Calculated properties

When MgBAsO5 [P3121] is calculated with SCAN+rVV10, the computed min. direct gap is 3.287 eV.
We ran PET-OMat-S (machine-learned potential) on Pd9Ni2Au [P4/mmm] and found that its softest optical mode frequency at q = 0 (negative if unstable) is 62.25 cm⁻¹.
We ran M06-SX on Y2Pt4InGa [P-3m1] and found that its computed E_gap is 0.00 eV.
When MnN [I4/mmm] (under biaxial strain of -2% in the (100) plane) is calculated with PET-OMat-S (machine-learned potential), the atomic volume is 8.1 Å3/atom.
We ran r2SCAN on TiSi3NbC5 [P3m1] (-0.5% [0001] uniaxial strain) and found that its atomic volume is 11.6 Å3/atom.
We ran SOGGA on NaNiTl2F6 [I4/mmm] and found that its net spin moment is 0.10 μB per atom.
When Ca2Ag2ZnNi7 [Pm] is calculated with r2SCAN, the volumetric mass density is 7.590 g/cm³, the avg. NN distance rNN is 2.575 angstrom, the lattice constant a is 4.925 angstrom, the unit-cell edge length b is 4.925 angstrom, the lattice constant c is 6.964 angstrom and the conventional unit cell angle β is 90.13 degrees.
We ran vdW-DF2 on ScBi3Sb2Te9 [P3m1] and found that its atomic volume is 38.3 Å3/atom.
When purple plague (AuAl2) [Fm-3m] (under biaxial strain of -2% in the (111) plane) is calculated with HSEsol, the computed E_gap is 0.00 eV. As measured, unstrained AuAl2 (Fm-3m) has a band gap of 0 eV (a metal, no gap).
When Ti5W [P6/mmm] is calculated with MS0, the electronic DOS in a window of about ±0.2 eV centered on the Fermi energy is 0.994 states/eV per atom.
We ran PBEsol on Cd4SnSe2Te3 [Imm2] and found that its computed E_gap is 0.00 eV.
When BaSc2Te4O12 [P-1] (-2.4% uniaxial strain along [100]) is calculated with r2SCAN, the lattice constant a is 5.506 angstrom, the unit-cell edge length b is 7.268 angstrom, the lattice constant c is 8.071 angstrom, the volumetric mass density is 4.799 g/cm³, the avg. NN distance rNN is 1.929 angstrom and the shortest bond length from Sc to its first coordination sphere is 2.063 angstrom.